DFT results

* Mn₅Si in R32: r²SCAN (remark: doubtful) formation energy per atom 0.0 eV/atom
* Ca₄Cu₄Sb₃As in I4mm: r2SCAN+SOC average DOS within approximately ±0.4 eV of the Fermi level 0.101 states/eV per atom, enthalpy of mixing ΔH_mix from the P4/nmm end members CaCuAs and CaCuSb 4.128 meV per atom